Simulation summary

1. monoclinic MgCd3Zn2Te2Se4 (space group #8): WC (remark: doubtful: it includes the strain energy of another functional's geometry) ΔH_mix relative to MgCd3Zn2Se6 (Cm) and MgCd3Zn2Te6 (Cm) 12.16 meV per atom